Simulation summary

At the r²SCAN level, Ti2CrN4 (No. 227) shows an average volume per atom of 10.4 Å^3/atom. At the r²SCAN level, IrCa3O5 (No. 15) shows an average volume per atom of 12.7 Å^3/atom. According to r²SCAN, Sn2NiCo3 (No. 147) has an average volume per atom of 15.3 Å^3/atom. According to r²SCAN, Al2InAs3 (No. 44) has an average volume per atom of 24.6 Å^3/atom. At the r²SCAN level, VNbSrO6 (No. 33) shows an average volume per atom of 13.8 Å^3/atom. At the r²SCAN level, Ti7SiN8 (No. 225) shows an average volume per atom of 9.3 Å^3/atom. According to r²SCAN, ZrCuLaN2 (No. 11) has an average volume per atom of 14.3 Å^3/atom. At the r²SCAN level, Ti3B (No. 31) shows an average volume per atom of 14.0 Å^3/atom. At the r²SCAN+rVV10 level, Sc2PtS4 (No. 71) shows an average volume per atom of 20.1 Å^3/atom. According to r²SCAN, HfMg3O5 (No. 194) has an average volume per atom of 13.5 Å^3/atom. According to r²SCAN+rVV10, NiMo5P2 (No. 140) has an average volume per atom of 13.7 Å^3/atom. According to r²SCAN, Zn2MnHf (No. 139) has an average volume per atom of 15.9 Å^3/atom.